Crystal	System	Theory	Remark	Segregation energy from its most stable site in bulk Ir (negative if bound) (most stable site) [eV]
W solute at the fcc Ir Σ3 (111)[1-10] STGB (coherent twin)	segregant areal density 1.3 nm^-2	r²SCAN	this method missed its lab check	-0.08